First-principles data

Within DFT-HSE06, hexagonal HfCuGe [P6_3/mmc, no. 194] is found to have an energy of formation of -0.51 eV/atom.
Within r2SCAN+rVV10, tetragonal TiAuAl2 [P4/mmm, no. 123] (remark: doubtful: it includes the strain energy of another functional's geometry) is found to have an energy of formation of -0.55 eV/atom.
Within DFT-r2SCAN, tetragonal FePdPt2 [P4/mmm, no. 123] (+1.5% uniaxial strain along [110]) is found to have a lowest optical phonon at the zone centre (negative if imaginary) of 105.2 cm⁻¹.
Within BEEF-vdW, tetragonal BeTlAlSe4 [I-4, no. 82] is found to have an elastic Debye temperature of 229.4 K.